Within r2SCAN, orthorhombic LaZr4N6 [Cmcm, no. 63] is found to have a resistivity times mean free path along worst axis of 104 ×10⁻¹⁶ Ω m².
monoclinic Os2AsP3 [Pm, no. 6] was studied in r2SCAN, where its distance to the next valence band equals 0.16 eV.
tetragonal La2ScSi2 [P4/mbm, no. 127] was studied in r2SCAN, where its quadrupole coupling size (Sc) equals 18.1 MHz, its highest NQR line (Sc) equals 3.89 MHz, its field gradient Vzz (Si) equals 2.58 ×10²¹ V/m² and its field gradient's asymmetry (Si) equals 0.54.
Within r²SCAN shifted to the HSE06 gap, CuInSiS4 [I-4] is found to have a refractive index at 589 nm (across c) of 2.59 and a refractive index at 589 nm (along c) of 2.52.
triclinic C30H2F20O4Pt [P-1, no. 2] was studied in r²SCAN+rVV10, where its energy above hull equals 344 meV/atom, its cohesive energy equals 5.48 eV/atom, its density equals 2.49 g/cm³ and its formation energy with spin-orbit coupling equals -0.723 eV/atom.
Within r²SCAN+rVV10, orthorhombic PdPTe [Pbcn, no. 60] is found to have a hole mass (along a) of 0.30 m_e, a hole mass (along b) of 3.8 m_e and a hole mass (along c) of 4.5 m_e.
Within r²SCAN+rVV10, monoclinic PdSn4As2 [C2/m, no. 12] is found to have a nearest neighbours (Pd–Sn) of 2.61 Å and a nearest neighbours (Sn–As) of 2.65 Å.
Within r²SCAN+U, monoclinic CuCrIrO6 [Cc, no. 9] is found to have a quadrupole coupling size (Cr) of 16.0 MHz and a highest NQR line (Cr) of 8.08 MHz.
Within r2SCAN, orthorhombic Lu2Co3Ga9 [Cmcm, no. 63] is found to have a mean Bader basin volume (Lu) of 14.3 Å³, a mean Bader basin volume (Co) of 14.0 Å³ and a mean Bader basin volume (Ga) of 15.5 Å³.
C28H30N4O2S2 [P-1] was studied in r²SCAN+rVV10, where its mean Bader charge (C) equals 0.18 e, its mean Bader charge (H) equals 0.09 e, its mean Bader charge (O) equals -1.28 e, its mean Bader charge (N) equals -1.30 e and its mean Bader charge (S) equals 0.07 e.
VPO4·H2O [C2/c] was studied in r²SCAN+U, where its site moments (V) equals 1.53 μB.
monoclinic TlThTe2Br [P21/m, no. 11] was studied in r²SCAN+rVV10, where its electron effective mass equals 1.10 electron masses.
TiFeRuRh [F-43m] was studied in r2SCAN, where its wavelength (dip in reflectance) equals 400 nm and its reflectance (dip in reflectance) equals 58 %.
Within r2SCAN, orthorhombic SrAg3In [Imma, no. 74] is found to have a colour CIELAB (L*) of 90, a colour CIELAB (a*) of -3, a colour CIELAB (b*) of 9 and a colour CIELAB (C*) of 9.
monoclinic Ca4EuO(BO3)3 [Cm, no. 8] was studied in r2SCAN, where its bulk modulus equals 105 GPa.
monoclinic Pd4Cu3In2 [C2/m, no. 12] was studied in r2SCAN, where its field gradient Vzz (In) equals 4.01 ×10²¹ V/m², its field gradient's asymmetry (In) equals 0.96, its quadrupole coupling size (In) equals 74.9 MHz and its highest NQR line (In) equals 11.5 MHz.
Within r2SCAN, cubic PrRh3C [Pm-3m, no. 221] is found to have a bulk modulus of 199 GPa.
Within r2SCAN, orthorhombic TlMnTiS3 [Cmcm, no. 63] is found to have a field gradient Vzz (Ti) of 1.83 ×10²¹ V/m², a field gradient's asymmetry (Ti) of 0.02, a quadrupole coupling size (Ti) of 10.9 MHz and a highest NQR line (Ti) of 2.34 MHz.
hexagonal Sr2RhAl3 [P63/mmc, no. 194] was studied in r2SCAN, where its nearest neighbours (Al–Al) equals 2.67 Å, its nearest neighbours (Rh–Al) equals 2.71 Å and its nearest neighbours (Sr–Al) equals 3.26 Å.
Within r2SCAN, tetragonal Y2Cu4Ge3Si [P-4m2, no. 115] is found to have a field gradient Vzz (Y) of 2.94 ×10²¹ V/m², a field gradient's asymmetry (Y) of 0.15, a field gradient Vzz (Si) of -4.21 ×10²¹ V/m² and a field gradient's asymmetry (Si) of 0.00.
CaLaCu2Ga2 [P-3m1] was studied in r2SCAN, where its volume equals 21.6 Å³ per atom.
Within r²SCAN+rVV10, hexagonal EuIn2P2 [P63/mmc, no. 194] is found to have a shear modulus of 37.1 GPa, a Young's modulus of 92.5 GPa, a Poisson ratio of 0.25, a density of 5.84 g/cm³, a hydrostatic bulk modulus of 60.6 GPa and a universal anisotropy index of 0.03. As measured, it has a density of 5.799 g/cm³ (hexagonal, single crystal, 90 K, X-ray density from lattice parameters).
Within r²SCAN+U, tetragonal CaFeSi4O10 [P4/ncc, no. 130] is found to have an energy above hull of 15 meV/atom and a density of 2.95 g/cm³.
tetragonal Ca2Pt4GeAs3 [P-4m2, no. 115] was studied in r2SCAN, where its width of hyperbolic range equals 0.00 eV and its mean interband ε2 from 800 to 2500 nm equals 29.
Within r²SCAN+U, triclinic Pu(HSO4)2(SO4) [P-1, no. 2] is found to have an electrons per atom (filled shells, S 3p) of 1.2, a band centre from the valence band top (filled shells, S 3p) of -6.42 eV, an electrons per atom (filled shells, O 2p) of 4.8 and a band centre from the valence band top (filled shells, O 2p) of -3.12 eV.
rhombohedral Cs2SrP2O6 [R-3m, no. 166] was studied in r2SCAN, where its distance to the next valence band equals 0.59 eV.
CoCu2Al8 [C2/m] was studied in r2SCAN, where its quadrupole coupling size (Cu) equals 5.34 MHz and its highest NQR line (Cu) equals 2.76 MHz.
Within r2SCAN, Ca2AuZn4Ga3 [P-4m2] is found to have a colour CIELAB (L*) of 81, a colour CIELAB (a*) of -1, a colour CIELAB (b*) of 6 and a colour CIELAB (C*) of 6.
Within r2SCAN, rhombohedral In6Ga8Sn [R-3, no. 148] is found to have a mean Bader charge (In) of 0.21 e, a mean Bader charge (Ga) of -0.15 e and a mean Bader charge (Sn) of -0.05 e.
Within r2SCAN, Y6Cu5Ag [Cmmm] is found to have a calculated band gap of 0.00 eV.
monoclinic NaAlH3BP2O10 [C2/c, no. 15] was studied in r²SCAN shifted to the HSE06 gap, where its refractive index at 589 nm (at 47° from c) equals 1.57, its refractive index at 589 nm (along b) equals 1.58 and its refractive index at 589 nm (at 20° from a) equals 1.62.
Within r2SCAN, LaAgInGa2 [I-4m2] is found to have a states at the Fermi level of 0.25 per eV per atom.